Calculated properties

- bare α-quartz SiO2(0001), closed by siloxane bridges, band of the rock of CH3 bonded to N (mixed with the rock of CH3 bonded to C; rock of CH2 bonded to C and N; the higher in wavenumber of 2 such; 5 modes per cell) at the reacting site after the step Hf(NEtMe)4 → Hf(NEtMe)3* + NEtMe*, cell area 1.4 nm²: r2SCAN+rVV10 (remark: not checked against measurements; the product may have lower forms) IR intensity per cell with the field normal to the surface 9.5 km/mol